DFT results

Within r2SCAN+U, Ca2FeOsO6 [R32] is found to have a density of 6.09 g/cm³ and an energy above competing phases of 36 meV/atom.
Within DFT (r2SCAN), Be6TiGe2O12 [P-1] is found to have a density of 3.62 g/cm³, an energy above competing phases of 29 meV/atom and a cohesive energy of 5.95 eV/atom.
NdScTe6 [Pm] was studied in r2SCAN+rVV10, where its density equals 6.15 g/cm³, its energy above competing phases equals 159 meV/atom and its states at Fermi level equals 0.43 per eV per atom.
Fe5RuBe4Si6 [I4/mmm] was studied in DFT (r2SCAN), where its density equals 6.06 g/cm³, its energy above competing phases equals 68 meV/atom, its cohesive energy equals 4.83 eV/atom and its states at Fermi level equals 0.05 per eV per atom.
Within DFT (r2SCAN), In3SnO6 [R-3] is found to have a density of 6.59 g/cm³, an energy above competing phases of 41 meV/atom and a cohesive energy of 4.52 eV/atom.
Within r2SCAN+rVV10, CsCu3Se3 [P63/mcm] is found to have a density of 3.79 g/cm³, an energy above competing phases of 233 meV/atom, a cohesive energy of 3.36 eV/atom and a states at Fermi level of 0.67 per eV per atom.
Within DFT (r2SCAN), HfZr3N4 [Pm-3m] is found to have a density of 8.84 g/cm³, an energy above competing phases of 40 meV/atom, a cohesive energy of 7.24 eV/atom and a states at Fermi level of 0.32 per eV per atom.
CaZn2Al2Ge2 [P-3m1] was studied in DFT (r2SCAN), where its density equals 4.29 g/cm³, its energy above competing phases equals 32 meV/atom, its cohesive energy equals 3.17 eV/atom and its states at Fermi level equals 0.12 per eV per atom.
Within DFT (r2SCAN), Ca6AgIn2 [P42/mnm] is found to have a density of 3.39 g/cm³, an energy above competing phases of 15 meV/atom, a cohesive energy of 2.63 eV/atom and a states at Fermi level of 0.32 per eV per atom.
Within r2SCAN+U, Mg30FeVO32 [P4/mmm] is found to have a density of 3.74 g/cm³ and an energy above competing phases of 15 meV/atom.
CaDyLuTa2WN6 [C222_1] was studied in DFT (r2SCAN), where its density equals 12.01 g/cm³ and its energy above competing phases equals 33 meV/atom.
SbAsTe2Se [P3m1] was studied in r2SCAN+rVV10, where its density equals 6.07 g/cm³, its energy above competing phases equals 14 meV/atom and its cohesive energy equals 2.82 eV/atom.
Zr2CoGa8 [P4/mmm] was studied in DFT (r2SCAN), where its density equals 7.41 g/cm³, its energy above competing phases equals 9 meV/atom, its cohesive energy equals 3.97 eV/atom and its states at Fermi level equals 0.36 per eV per atom.
Within DFT (PBEsol), L10 PtHg is found to have a density of 19.15 g/cm³ and a states at Fermi level of 0.27 per eV per atom.
Fe3Ge2O8 [Pnnm] was studied in r2SCAN+U, where its density equals 4.82 g/cm³ and its energy above competing phases equals 64 meV/atom.
NaLiN2 [Pnma] was studied in DFT (r2SCAN), where its density equals 2.16 g/cm³, its energy above competing phases equals 22 meV/atom and its cohesive energy equals 3.29 eV/atom.
Within DFT (r2SCAN), TaNb5Sn2 [P4/mmm] is found to have a density of 9.74 g/cm³, an energy above competing phases of 67 meV/atom, a cohesive energy of 5.97 eV/atom and a states at Fermi level of 0.71 per eV per atom.
CuPtGe2O7 [C2/m] was studied in r2SCAN+U, where its density equals 7.78 g/cm³.
Within r2SCAN+rVV10, Rb3KGa4O8 [P2_1/c] is found to have a density of 4.64 g/cm³, an energy above competing phases of -1 meV/atom and a cohesive energy of 4.44 eV/atom.
NbOF3 (niobium oxide trifluoride) [P2_12_12_1] was studied in DFT (r2SCAN), where its density equals 4.14 g/cm³, its energy above competing phases equals -16 meV/atom and its cohesive energy equals 5.64 eV/atom.
Within DFT (r2SCAN), Nb6C5O2 [R-3m] is found to have a density of 7.19 g/cm³, a cohesive energy of 7.42 eV/atom and a states at Fermi level of 0.265 per eV per atom.
Within DFT (r2SCAN), CsSnON [Pbca] is found to have a density of 5.55 g/cm³, an energy above competing phases of 225 meV/atom and a cohesive energy of 3.64 eV/atom.
Ba2OSe [P4/nmm] was studied in r2SCAN+rVV10, where its density equals 5.28 g/cm³, its energy above competing phases equals 29 meV/atom and its cohesive energy equals 5.08 eV/atom.
YZr5N4 [C2/m] was studied in DFT (r2SCAN), where its density equals 6.59 g/cm³, its energy above competing phases equals 76 meV/atom, its cohesive energy equals 6.71 eV/atom and its states at Fermi level equals 0.37 per eV per atom.
Within DFT (r2SCAN), Li2CuNbSe2S2 [Cmm2] is found to have a density of 3.10 g/cm³, an energy above competing phases of 37 meV/atom and a cohesive energy of 4.10 eV/atom.
Within DFT (r2SCAN), MoSiC2 [R3m] is found to have a density of 5.94 g/cm³, an energy above competing phases of 376 meV/atom and a cohesive energy of 6.23 eV/atom.
ScNbB4 [P6/mmm] was studied in DFT (r2SCAN), where its density equals 5.27 g/cm³, its energy above competing phases equals 28 meV/atom, its cohesive energy equals 6.81 eV/atom and its states at Fermi level equals 0.15 per eV per atom.
NdOF (neodymium oxide fluoride) [Pnma] was studied in r2SCAN+rVV10, where its density equals 6.73 g/cm³ and its energy above competing phases equals 17 meV/atom. When NdOF (phase not stated) is measured, the density is 6.69 g/cm³.
Pt5Hf4SnS20 [C2/m] was studied in r2SCAN+rVV10, where its density equals 6.38 g/cm³, its energy above competing phases equals 28 meV/atom and its cohesive energy equals 5.05 eV/atom.
Cu2Be5SiO8 [P2/m] was studied in r2SCAN+U, where its density equals 4.36 g/cm³ and its energy above competing phases equals 76 meV/atom.
Li2BeNb4O8 [R-3m] was studied in DFT (r2SCAN), where its density equals 5.82 g/cm³, its energy above competing phases equals 45 meV/atom and its cohesive energy equals 6.30 eV/atom.
Within DFT (r2SCAN), Ge4Mo3N9 [P6_3/mmc] is found to have a density of 6.48 g/cm³, an energy above competing phases of 50 meV/atom, a cohesive energy of 5.05 eV/atom and a states at Fermi level of 0.10 per eV per atom.